When Sr4SbNTe (space group Cmcm) is calculated with r2SCAN+rVV10, the elastic constant C44 is 21.2 GPa, the elastic constant C55 is 40.2 GPa and the elastic constant C66 is 20.9 GPa. We ran r²SCAN on IrRh3V4 (space group Pmc21) and found that its DOS at the Fermi level (SOC included) is 0.43 per eV per atom and its SOC-corrected cohesive energy is 5.57 eV per atom. When Au4AgLa5 (space group P4/mmm) is calculated with r²SCAN, the D(E_F) is 0.78 per eV per atom. We ran HSE06 on C5H8BrCuF2NO2 (space group P21/m) and found that its calculated E_g is 4.00 eV. We ran r2SCAN + SOC on MgAl2TeSe3 (space group P1) and found that its valence-band spin-splitting energy is 7 meV, its linear spin-splitting coefficient for holes is 0.13 eV Å, its magnitude of the conduction-band spin splitting is 0.00 meV and its conduction-band spin-splitting coefficient α is 0.08 eV Å. We ran r2SCAN+U+rVV10 shifted to the HSE06 gap on Mn2Rb3I2Cl5 (space group I4/mmm) and found that its direct absorption edge (α = 1 μm⁻¹) is 4.89 eV, its calculated onset energy in excess of the band gap E_g is 0.10 eV, its direct absorption edge (α = 10 μm⁻¹) is 5.05 eV, its direct-transition absorption coefficient α(589 nm) is 0.00 per μm and its ideal PCE at 0.5 μm absorber thickness (direct transitions only) is 0.0 %. We ran r2SCAN+rVV10 on CuBa2AsP (space group Cmc21) and found that its plasma energy ħω_p is 2.04 eV, its root mean square (RMS) electron velocity on the Fermi surface is 3.02 ×10⁵ m/s, its ρ_0λ product is 38.9 ×10⁻¹⁶ Ω m², its plasma frequency along the direction where it is lowest is 0.65 eV, its highest plasma frequency ω_p in any direction is 3.29 eV and its resistivity × MFP along the best axis is 16.6 ×10⁻¹⁶ Ω m². When skutterudite NiSb3 is calculated with r²SCAN, the elastic constant C11 is 151 GPa, the elastic constant C12 is 44.1 GPa and the elastic constant C44 is 31.0 GPa. We ran r2SCAN+rVV10 on BiAu2SrSb (space group P21/m) and found that its ΔE_f is -0.56 eV per atom. We ran r2SCAN+rVV10 on Ba3P (space group R-3m) and found that its distance between the nearest barium and phosphorus atoms is 3.17 Å and its Ba–Ba nearest-neighbor distance is 4.33 Å. When Pb2Na2Ge2O7 (space group P-3) is calculated with r2SCAN shifted to the HSE06 gap, the refractive index perpendicular to the c axis at 589 nm is 2.03 and the real part of the refractive index for E ∥ c at 589 nm is 1.95. We ran r2SCAN+rVV10 shifted to the HSE06 gap on Pr2H2Br3Cl (space group P3m1) and found that its refractive index perpendicular to the c axis at 589 nm is 2.15 and its real part of the refractive index for E ∥ c at 589 nm is 2.02. We ran r²SCAN on CuRhNiBa (space group R3m) and found that its distance between the nearest nickel and rhodium atoms is 2.45 Å, its distance between the nearest rhodium and copper atoms is 2.48 Å and its distance between the nearest barium and nickel atoms is 2.95 Å. When Ga2BaPo4 (space group I422) is calculated with r2SCAN+rVV10, the EFG V_zz (Ba) is 2.38 ×10²¹ V/m², the Ba quadrupolar asymmetry parameter η_Q is 0.00, the unsigned quadrupole coupling constant (QCC) of Ba is 13.6 MHz, the highest Ba NQR frequency is 6.80 MHz, the EFG V_zz (Ga) is -0.58 ×10²¹ V/m² and the Ga quadrupolar asymmetry parameter η_Q is 0.97. When Sn2AsSe (space group I41/amd) is calculated with r2SCAN+rVV10, the interband imaginary permittivity ε″ at 3 eV is 18 and the interband imaginary permittivity ε″ at 5 eV is 3.7. We ran r2SCAN+rVV10 on C4H8Cl2GeO2 (space group C2/c) and found that its effective electron mass at 3° to the a direction is 0.58 m₀, its electron effective mass at 3° from the normal to the ab plane is 3.4 m₀ and its electron effective mass along [010] is 4.5 m₀. When Nb2Se9 (space group C2/c) is calculated with r2SCAN+rVV10 shifted to the HSE06 gap, the refractive index along the b axis at 589 nm is 3.08, the index of refraction at 589 nm approximately perpendicular to the bc-plane is 3.30 and the refractive index at 4° from [001] at a wavelength of 589 nm is 4.63. We ran r2SCAN+U on Ca2MnB2O6 (space group C2/m) and found that its cell volume per atom is 10.8 Å³ per atom. We ran r²SCAN on RhZrAs (space group Pnma) and found that its ρ × λ (worst axis) is 224 ×10⁻¹⁶ Ω m². When Sc2Co2Ge2C (space group C2/m) is calculated with r²SCAN, the distance between the nearest cobalt and carbon atoms is 1.74 Å, the distance between the nearest cobalt and germanium atoms is 2.31 Å and the distance between the nearest scandium and carbon atoms is 2.43 Å. When NbScO4 (space group I41/a) is calculated with r2SCAN shifted to the HSE06 gap, the n_∞ is 2.21, the clamped-ion dielectric permittivity ε(∞) is 4.90, the real refractive index (589 nm) is 2.27, the long-wavelength birefringence is 0.130, the optical birefringence at 589 nm is 0.142 and the Abbe number (ν_d) is 32. We ran r²SCAN on L10 PtNi (space group P4/mmm) and found that its plasma energy ħω_p is 7.15 eV, its root mean square (RMS) electron velocity on the Fermi surface is 5.01 ×10⁵ m/s, its ρ_0λ product is 5.75 ×10⁻¹⁶ Ω m², its plasma frequency along the direction where it is lowest is 6.72 eV, its highest plasma frequency ω_p in any direction is 7.36 eV and its resistivity × MFP along the best axis is 5.51 ×10⁻¹⁶ Ω m². When PdCuRbS5 (space group P21/m) is calculated with r²SCAN, the average Bader volume of Rb is 27.6 Å^3, the average Bader volume of Cu is 13.2 Å^3, the average Bader volume of Pd is 19.9 Å^3 and the average Bader volume of S is 23.5 Å^3. When Ga3PdLa (space group I4mm) is calculated with r²SCAN, the Bader partial charge averaged over La sites is 1.53 e, the Bader partial charge averaged over Pd sites is -1.08 e and the Bader partial charge averaged over Ga sites is -0.15 e. We ran r²SCAN on Pd5V4 (space group I4/mmm) and found that its EFG V_zz (V) is 1.35 ×10²¹ V/m², its V quadrupolar asymmetry parameter η_Q is 0.04, its unsigned quadrupole coupling constant (QCC) of V is 1.70 MHz and its highest V NQR frequency is 0.365 MHz. When PdMnSc2 (space group P4/mmm) is calculated with r²SCAN (remark: metallic, and in good metals electrons carry most of the heat), the K/G is 2.29, the longitudinal sound velocity is 4.86 km/s, the v_t is 2.55 km/s, the mean sound speed is 2.86 km/s, the Θ_D is 322 K and the minimum lattice thermal conductivity is 0.79 W m⁻¹ K⁻¹. When CrAgKCl6 (space group C2) is calculated with r2SCAN+U+rVV10, the average electron effective mass is 17.00 m₀. We ran r²SCAN on In4Pd2LaSr (space group Amm2) and found that its λ at the reflectance dip is 660 nm and its reflectivity at the dip is 52 %. We ran r²SCAN on Au3Ba8N (space group C222) and found that its Bader partial charge averaged over Ba sites is 0.87 e, its Bader partial charge averaged over Au sites is -1.70 e and its Bader partial charge averaged over N sites is -1.88 e. When Pb2P2S6 (space group P21/c) is calculated with r2SCAN shifted to the HSE06 gap, the refractive index along the b axis at 589 nm is 2.83, the refractive index at 589 nm for light polarized at 22° to a is 2.85 and the refractive index at 12° from [001] at a wavelength of 589 nm is 2.90. When Cu2PdMg3Y3 (space group P-62m) is calculated with r²SCAN, the D(E_F) is 0.97 per eV per atom. We ran r2SCAN + SOC on Sn2BeMgP4 (space group I-4) and found that its SOC-induced split-off energy of the valence band is 0.081 eV, its valence-band spin-splitting energy is 0.00 meV and its magnitude of the conduction-band spin splitting is 0.00 meV.